Q: What does PBEsol+SOC give for Ti2GaN (space group R-3m, No. 166)?
A: The density of states within about 0.2 eV of the Fermi level is 0.436 states/eV per atom.

Q: What does DFT-HSE06 give for CaLaAl4 (space group F-43m)?
A: The density of states within about 0.2 eV of the Fermi level is 0.603 states/eV per atom.

Task: estimate the DFT-HSE06 result for Hf3TaFe4 (space group P4/mmm) (remark: doubtful: it includes the strain energy of another functional's geometry).
Answer: formation energy 0.12 eV/atom

Task: estimate the DFT-HSE06 result for Mn2Al (space group I4/mmm, No. 139) (-1% biaxial strain in the (110) plane).
Answer: calculated band gap 0.00 eV

Q: What does PBEsol+DMFT give for YRu (space group R-3m, No. 166)?
A: The largest lasting moment of a d shell in the paramagnet is 0.154 μB, the largest instantaneous moment of a d shell is 1.484 μB and the mass enhancement of the quasiparticles is 1.193.

Q: What does DFT (LDA) give for HfV (space group Pm-3m) (spins tetrahedral)?
A: The calculated band gap is 0.00 eV.

Q: What does DFT-r2SCAN give for Zr3B2 (space group P4/mbm, No. 127)?
A: The formation energy is -0.49 eV/atom.

Task: estimate the DFT-PBEsol result for MnCu4Al5 (space group P4/mmm, No. 123) (-2.25% biaxial strain in the (100) plane, other dimensions held) (remark: doubtful).
Answer: density of states within about 0.2 eV of the Fermi level 0.340 states/eV per atom and energy relative to the unstrained cell 13.36 meV/atom

Task: estimate the G0W0+BSE result for tetragonal yttrium fluorosulfide.
Answer: median energy of the optical transitions 7.376 eV

Q: What does SevenNet-0 (machine-learned potential) give for Hg2GePbP4 (space group I-4) (remark: without LO-TO splitting)?
A: The highest zone-center phonon is 297 cm-1.

Task: estimate the PBEsol+DMFT result for Ta4FeIr3 (space group I4/mmm).
Answer: largest lasting moment of a d shell in the paramagnet 0.430 μB, largest instantaneous moment of a d shell 1.816 μB and mass enhancement of the quasiparticles 1.143

Task: estimate the DFT-r2SCAN result for PdRu8 (space group I4/mmm).
Answer: bulk modulus 307 GPa